DFT results

With r2SCAN molecular dynamics, we obtain for the recoil ejection of SiF3 from the surface of Si(110) surface capped with one H per outermost atom and then modified by adding HF at an areal density of 2.4 nm⁻² (kick along the outward normal to the group SiF3 as a whole, which has 1 Si-Si bond to the surface and whose Si lies 0.95 Å below the highest atom, 1.25 nm² cell at 0 K, one trajectory after a recoil of 5.433 eV) a peak force opposing SiF₃ ejection of 2.29 eV/Å, a Δz(SiF₃) at peak force of 1.02 Å, a θ of ejected SiF₃ (from the normal, on clearing the surface) of 11 °, a tangential translational energy of the SiF₃ fragment as it breaks free of the surface of 0.03 eV, an internal kinetic energy E_kin,int of SiF₃ on clearing the surface of 0.04 eV and a substrate kinetic energy as SiF₃ escapes from the surface of 0.49 eV.